Calculated properties

- ZrTi₂Se₄ (C2/m): r2SCAN Zr atomic magnetic moment μ(Zr) -0.11 μ_B, Ti atomic magnetic moment μ(Ti) 0.78 μ_B
- CrRhTiO6 (P42nm): r²SCAN+U Cr atomic magnetic moment μ(Cr) 1.96 μ_B, Rh atomic magnetic moment μ(Rh) -0.54 μ_B, Ti atomic magnetic moment μ(Ti) 0.06 μ_B
- Al2VF9 (P-3m1): r²SCAN+U V atomic magnetic moment μ(V) 1.54 μ_B
- Co₃Ni₂Pt₃ (Immm): r2SCAN Ni atomic magnetic moment μ(Ni) 0.90 μ_B
- Ti4Ni3Rh2 (C2/m): r2SCAN Rh atomic magnetic moment μ(Rh) -0.04 μ_B
- CrTiVTe₄ (Cm): r2SCAN Cr atomic magnetic moment μ(Cr) 3.41 μ_B, Ti atomic magnetic moment μ(Ti) 0.98 μ_B, V atomic magnetic moment μ(V) 2.44 μ_B
- CoPtCu (P4/nmm): r2SCAN Co atomic magnetic moment μ(Co) 2.10 μ_B, Pt atomic magnetic moment μ(Pt) 0.21 μ_B
- Ni4N (Pm-3m): r2SCAN N atomic magnetic moment μ(N) 0.07 μ_B
- AgCu₂NiCl₆ (P1̄): r²SCAN+U Ag atomic magnetic moment μ(Ag) -0.07 μ_B, Cu atomic magnetic moment μ(Cu) -0.26 μ_B, Ni atomic magnetic moment μ(Ni) 1.66 μ_B
- V12MnGe3 (Pmmm): r2SCAN Mn atomic magnetic moment μ(Mn) -2.10 μ_B
- Ce₃CmV₄O₁₆ (C222): r²SCAN+U Cm magnetic moment 6.46 μ_B
- Fe₂RhPd₂ (C2/m): r2SCAN Fe atomic magnetic moment μ(Fe) 3.34 μ_B, Rh atomic magnetic moment μ(Rh) 0.92 μ_B, Pd atomic magnetic moment μ(Pd) 0.37 μ_B
- MnFe₂Zn (P4/mmm): r2SCAN Mn atomic magnetic moment μ(Mn) 3.58 μ_B, Fe atomic magnetic moment μ(Fe) 2.81 μ_B, Zn atomic magnetic moment μ(Zn) -0.09 μ_B
- eta-Nb₃Fe₃N: r2SCAN Nb atomic magnetic moment μ(Nb) -0.10 μ_B
- CaCuPu₂O₈ (Cmmm): r2SCAN Cu atomic magnetic moment μ(Cu) -0.69 μ_B, Pu atomic magnetic moment μ(Pu) 1.90 μ_B
- MgUF₅ (C2/c): r²SCAN+U U atomic magnetic moment μ(U) 2.43 μ_B
- Na2CaUF8 (I-4m2): r²SCAN+U U atomic magnetic moment μ(U) 1.70 μ_B
- Rb₃NaCr₂Br₉ (P3̄m1): r²SCAN+U+rVV10 Cr atomic magnetic moment μ(Cr) 3.26 μ_B
- elpasolite Cs₂KEuCl₆: r²SCAN+rVV10 Eu atomic magnetic moment μ(Eu) 6.10 μ_B, Cl atomic magnetic moment μ(Cl) -0.03 μ_B
- W₂MoMnB₄ (Pmm2): r2SCAN Mo atomic magnetic moment μ(Mo) 0.04 μ_B, Mn atomic magnetic moment μ(Mn) 2.52 μ_B
- NbFeCo (Imma): r2SCAN Nb atomic magnetic moment μ(Nb) 0.19 μ_B, Fe atomic magnetic moment μ(Fe) 2.68 μ_B, Co atomic magnetic moment μ(Co) 1.71 μ_B
- RbAg₂MoBr₈ (P1̄): r²SCAN+U+rVV10 Mo atomic magnetic moment μ(Mo) 2.03 μ_B
- Ba₂CuTi₂F₁₄ (C2/c): r2SCAN Cu atomic magnetic moment μ(Cu) 0.74 μ_B
- Cs₃Sc₂CrSe₆ (C2/m): r²SCAN+rVV10 Cr atomic magnetic moment μ(Cr) 2.99 μ_B